Calculated properties

HISS run on K₂Pt (311) (#225), 11.3-Å-thick slab finished: VBM depth below vacuum = 3.44 eV
DFT-LDA run on hafnium(IV) sulfide (001) (#227), 10.2-Å-thick slab finished: VBM depth below vacuum = 6.08 eV